| Compound | Symmetry | Case | Method | Remark | Result |
|---|---|---|---|---|---|
| cubic BaFeO3 | Pm-3m | Ge substituting for Fe, 1 in 7 | HSE06 | doubtful: the result may have an error that comes from the set-up or the analysis | largest on-site spin moment 3.499 μ_B |
| La2Y2Zn3Ga intermetallic | R3m, No. 160 | - | rVV10 | - | DOS near EF (about ±0.4 eV) 0.935 states/eV per atom |